PBE run on CaNaAsO4 in Pnma, orthorhombic, +1.5% equibiaxial strain in (001) (remark: without LO-TO splitting) finished: ω_max(Γ) = 828 cm⁻¹
MACE-MPA-0 (machine-learned potential) run on SnPdNi2 in Fm-3m, cubic finished: C11 = 155.9 GPa, C12 = 156.8 GPa, C44 = 87.02 GPa